At the DFT (r2SCAN) level, BaAg₂Ga₃ (P6/mmm, hexagonal) shows an atomic volume of 21.4 Å^3/atom.

According to hybrid DFT (HSE06), TaNbNiAl (F4̄3m, cubic) has an electronic DOS in a window of about ±0.2 eV centered on the Fermi energy of 1.182 states/eV per atom and a mean Fermi velocity ⟨vF⟩ of 2.727 10⁵ m/s.

According to r²SCAN+rVV10, Mg₂LuWO₆ (R3, rhombohedral) has an electronic DOS in a window of about ±0.2 eV centered on the Fermi energy of 0.782 states/eV per atom.

According to DFT (r2SCAN), Au4CdHgBr8 (Amm2) has an electron effective mass m* of 0.53 mₑ.